Computed values

Mo3W5 (space group I-4m2)
functional: PET-OMAD-S (machine-learned potential)
lowest optical phonon at the zone centre (negative if imaginary): 126.8 cm⁻¹

SrAu2AlSn (space group Imm2)
functional: PBEsol
lowest optical phonon at the zone centre (negative if imaginary): 50.99 cm⁻¹

LuCuOTe (space group No. 129)
functional: PBEsol
lowest optical phonon at the zone centre (negative if imaginary): 51.64 cm⁻¹

SrMgCu2Ag2 (space group P-3m1)
functional: HSE06
lowest optical phonon at the zone centre (negative if imaginary): 56.09 cm⁻¹

WFe5 (space group No. 189), constrained to the WNi5 lattice
functional: PBEsol
lowest optical phonon at the zone centre (negative if imaginary): 147.2 cm⁻¹

NbMo3 (space group No. 225)
functional: PBEsol
lowest optical phonon at the zone centre (negative if imaginary): 217.2 cm⁻¹
electron-phonon coupling constant λ: 0.335
electrons' mean free path at 300 K: 13.82 nm

ordered Si0.5Ge0.5 (space group No. 166), +3% biaxial strain parallel to (11-20)
functional: GFN1-xTB (tight binding)
lowest optical phonon at the zone centre (negative if imaginary): 50.57 cm⁻¹

TiAu2Al (space group No. 194)
functional: PBEsol
lowest optical phonon at the zone centre (negative if imaginary): 49.68 cm⁻¹

Gd2In (space group No. 194)
functional: SevenNet-l3i5 (machine-learned potential)
lowest optical phonon at the zone centre (negative if imaginary): 33.96 cm⁻¹

Ti3W5 (space group No. 25)
functional: PET-OMAD-S (machine-learned potential)
lowest optical phonon at the zone centre (negative if imaginary): 110.0 cm⁻¹

GaAl2B2Sb5 (space group Imm2)
functional: PET-OMAD-S (machine-learned potential)
lowest optical phonon at the zone centre (negative if imaginary): 46.07 cm⁻¹
mean lattice thermal conductivity at 300 K: 16.19 W/(m K)
mean lattice thermal conductivity at 300 K with a single isotope of each element: 16.84 W/(m K)

Au3TaSe2Te2 (space group No. 35)
functional: PBEsol
lowest optical phonon at the zone centre (negative if imaginary): 34.48 cm⁻¹